| Formula | Symmetry | System | Method | Result |
|---|---|---|---|---|
| Ag4TeSe2 | P1, No. 1 | - | r2SCAN+rVV10 | heat of formation -0.06 eV/atom |
| Mo32TeS63 | P3m1, No. 156 | - | HSE06 | calculated band gap 1.43 eV |
| GdMnAl4 | Cmcm, No. 63 | (010) face | r²SCAN | γ_surf 1.37 J m⁻² |
| Mg7Ga | Pmmn, No. 59 | - | r²SCAN | net magnetic moment μ 0.00 μ_B/atom |
| CaMg8Hg7Zn16S32 | P-42m, No. 111 | (110) face | r²SCAN | γ_surf 0.49 J m⁻² |
| Rh13Pt3 | Amm2 | (122) surface | r²SCAN | γ_surf 2.40 J m⁻² |
| NiSbSe | P213, No. 198 | (100) face | RPBE | RPBE adsorption energy of N 1.71 eV |
| Y10Pb4C3 | I4/mmm, No. 139 | - | r²SCAN | heat of formation -0.74 eV/atom |
| LaCu5Si3 | Cmcm, No. 63 | - | r²SCAN | volume 15.2 Å³/atom |
| Ti3N2 | R-3c, No. 167 | - | r2SCAN+rVV10 | heat of formation -1.68 eV/atom |
| BiTh3Te2 | P4/mmm, No. 123 | - | r2SCAN+rVV10 | γ (most stable face and termination) 0.87 J m⁻² |
| YPt5Si | P4/mmm, No. 123 | v_Pt⁰ | r2SCAN with the RPA's correction | V_Pt formation energy (RPA-corrected) 1.52 eV |